Simulation summary

Calculations on a knocked-on arsenic atom in aluminium arsenide (AlAs) [F4̄3m] (single 32.6 eV recoil event in a 144-atom cell at 0 K, 4-fold Al coordination, launched ~3° from [110] and 33° from the vector to a bonded neighbour, initial line of flight passing 0.2 Å from the As atom 4.0 Å ahead) with r²SCAN molecular dynamics yield a potential energy relative to the perfect crystal at 678.64 fs of 15.25 eV and a potential energy relative to the perfect crystal at 1013.89 fs of 11.79 eV. With r²SCAN molecular dynamics, we obtain for a knocked-on oxygen atom in indium gallium zinc oxide (InGaZnO₄) (layered, Ga/Zn-ordered, axes b < a < c, PKA bonded to 1 Ga and 3 In, 182-atom supercell, 0 K, recoil ~3° off [010], 43° from the closest bond direction, impact parameter 0.2 Å to the O atom 3.3 Å ahead, single trajectory, recoil energy 15.7 eV) (remark: may be off, as a trajectory didn't conserve energy well; may depend on the k-points and the cell's size) a potential energy relative to the perfect crystal at 27.36 fs of 9.93 eV, a potential energy relative to the perfect crystal at 42.33 fs of 10.71 eV, a potential energy relative to the perfect crystal at 62.83 fs of 10.14 eV, a potential energy relative to the perfect crystal at 93.12 fs of 11.91 eV, a potential energy relative to the perfect crystal at 141.31 fs of 10.49 eV and a potential energy relative to the perfect crystal at 210.94 fs of 10.04 eV. With r²SCAN molecular dynamics, we obtain for a knocked-on gallium atom in gallium monophosphide (GaP) [F4̄3m] (E_PKA = 27.1 eV, one run, T = 0 K, 144 atoms, CN = 4 (P), initial velocity along [-1 0.15 0.55], 46° off the PKA→bonded neighbor vector, impact parameter b = 1.1 Å to P 4.4 Å ahead) a potential energy relative to the perfect crystal at 5.22 fs of 0.98 eV, a potential energy relative to the perfect crystal at 7.88 fs of 2.05 eV, a potential energy relative to the perfect crystal at 11.99 fs of 3.67 eV, a potential energy relative to the perfect crystal at 17.75 fs of 4.60 eV, a potential energy relative to the perfect crystal at 26.87 fs of 6.83 eV and a potential energy relative to the perfect crystal at 39.2 fs of 13.31 eV. With DFT (r2SCAN), we obtain for a knocked-on silicon atom in disilicon dinitride oxide (Si₂N₂O) (sinoite structure, c < b < a, PKA with 3 N and 1 O nearest neighbours, 200 atoms at 0 K, launch direction [0.15 0.22 -1] lying 48° from the nearest bond, closest pass 0.8 Å to the N atom 3.1 Å ahead, a single trajectory at a recoil energy of 61.6 eV) (remark: not checked against measurements) a trajectory's peak potential energy above that of the defect-free crystal of 48.67 eV. Calculations on a knocked-on gallium atom in ordered In₀.₅Ga₀.₅As (CuAu-ordered zinc blende, PKA bonded to 4 As, 144-atom supercell, 0 K, recoil ≈3° off [111], 5° from the nearest bond direction, impact parameter 0.2 Å to the As atom 2.5 Å ahead, single trajectory at E_PKA = 13.1 eV) with r²SCAN molecular dynamics yield a potential energy relative to the perfect crystal at 6.78 fs of 1.06 eV, a potential energy relative to the perfect crystal at 8.73 fs of 1.95 eV, a potential energy relative to the perfect crystal at 12.93 fs of 4.90 eV, a potential energy relative to the perfect crystal at 18.32 fs of 7.72 eV, a potential energy relative to the perfect crystal at 27.07 fs of 3.59 eV and a potential energy relative to the perfect crystal at 38.35 fs of 2.52 eV. With r²SCAN molecular dynamics, we obtain for a knocked-on tungsten atom in tungsten(IV) selenide (WSe₂) (2H, bonded to 6 Se, 150 atoms at 0 K, r2SCAN+rVV10 lattice, kick [-1 0.52 0.48 0.11], 36° off bond, 0.9 Å impact parameter with the W atom 3.2 Å ahead, one run after a 51.4 eV kick) a potential energy relative to the perfect crystal at 1058.43 fs of 21.05 eV.